Computed values

Q: What does RPBE give for diffusion of Mn along the coincidence interface between Cu(111) and Ti-terminated TiN(111) (matched at 4:3 surface cells, rotated by 30°, TiN strained by -2.4% and -2.4%) (remark: the same calculation in r2SCAN missed its lab check; an idealized interface; may depend on the cell's width)?
A: The migration energy of the Mn interstitial or interstitialcy along [-101] is 0.60 eV and the migration energy of the Mn interstitial or interstitialcy along [1-21] is 0.60 eV.